Formula	System	Theory	Remark	Result
6-atom Ir cluster on the bare α-MoO3(010) surface	lowest-energy structure found, unreacted with the surface	rev-vdW-DF2	the same calculation in r2SCAN+rVV10 missed its lab check	−E_form per atom of the adsorbed cluster, relative to isolated adatoms (positive = stable) 0.80 eV; dissociation energy for loss of one atom as an isolated adatom 1.04 eV; ΔE per atom relative to bulk metal 2.36 eV; per-atom atomisation energy of the adsorbed cluster into gas-phase atoms, leaving the clean slab 5.35 eV; dissociation energy into adsorbed 3-atom and 3-atom clusters 1.98 eV
layer-ordered B-substituted AlN (layered hexagonal, no buckling allowed, 16.7 cation% B in total, all in alternate basal planes)	Al40B8N48 supercell, zero stress	r²SCAN+rVV10	-	effective coordination number of aluminum 4.3; average bond distance of Al to its bonded neighbors 1.916 Å; effective coordination number of boron 3.2; average bond distance of B to its bonded neighbors 1.547 Å; effective coordination number of nitrogen 3.4; average bond distance of N to its bonded neighbors 1.788 Å
amorphous InGaZnO4 of low density (5.53 g/cm³)	O atom (bonded to 3 In and 1 Zn; 3.20 Å from the defect) at an O vacancy holding two H (charge 0; as two H on metals; the missing O was bonded to 1 In, 1 Ga and 1 Zn; nearest metals Zn at 2.6 Å, In at 2.6 Å, Ga at 2.7 Å, Zn at 2.9 Å and Zn at 3.2 Å)	LAK on r²SCAN geometries	such values missed their lab check; a learned potential made the glass	NQCC C_Q for ¹⁷O 1.93 MHz
In2O3:Sc (Ia-3, [Sc] = 9.5×10²⁰ cm⁻³, 3.12% of In sites)	periodic array of neutral dopants, site beside 6 O, at the undoped r2SCAN lattice, site symmetry 2	r2SCAN	not checked against measurements; another form is close in energy, and other methods may prefer it	dopant lattice expansion coefficient β = (Δa/a)/N -0.84 Å3; calculated lattice-strain component of ΔE_g upon doping 0.014 eV
alpha-quartz SiO2	Ga incorporated on the Si sublattice adjacent to P incorporated on the Si sublattice (GaSi–PSi), charge -1, spin 1/2, about C1 symmetry, nucleus: O with 1 P at 1.54 Å and 1 Ga at 1.83 Å, 1.54 Å from the atom with the most spin	PBEsol on HSE06 geometries	this charge is never the stable one	¹⁷O isotropic hyperfine coupling constant -19.4 MHz; ¹⁷O anisotropic hfi parameter (A∥ − a)/2 -6.53 MHz; nuclear quadrupole coupling constant of ¹⁷O -6.86 MHz; spin density integrated over the atom's Voronoi cell 0.040 electrons
gas-phase reaction Mn2(CO)10 → 2 Mn(CO)5	-	ωB97M-V//PBE0-D3(BJ)	not checked against measurements; unsure, as CCSD(T) disagrees; the dimer is a loose pair	reaction enthalpy for dissociation at 298 K 158.8 kJ mol⁻¹; free energy change ΔG for the reaction at 298 K, 1 bar 93 kJ mol⁻¹; free energy change ΔG for the reaction at 500 K, 1 bar 46 kJ mol⁻¹; free energy change ΔG for the reaction at 700 K, 1 bar 0.0 kJ mol⁻¹
organosilicate glass (SiCOH) with one methyl group to three Si (modelled as Si30C10O55H30)	reaction Si-CH3 + HF → Si-F + CH4 of one molecule with one Si-CH3 bond, at one 1.83 Å bond picked for a low transition state, with the attacked Si bonded to 3 O and 1 C, and the leaving C to 3 H and 1 Si at angles of 109°, 111° and 113° to the bond	transition-state theory on r²SCAN+rVV10	not checked against measurements; the glass is a bond-switching model; may be several orders of magnitude too high; no tunnelling or back reaction	log₁₀ of the elementary-step rate constant in s⁻¹ once the molecule has reached the bond, at 25 °C -13.0; log₁₀ k_eff (effective rate per bond in s⁻¹, equilibrium with 1 bar gas, 25 °C) -15.5
interstitial F in the stack Mo(110)/amorphous SiO2/Mo(110), with 1.8 additional O/nm²	interface 1, 1.7 Å from the electrode's surface plane, 8.9×10¹³ /cm²	LAK	one site in one model; includes a wider rearrangement of the stack; only its sign was checked against measurements	electron Schottky barrier shift (positive if the effective work function rises) 0.03 eV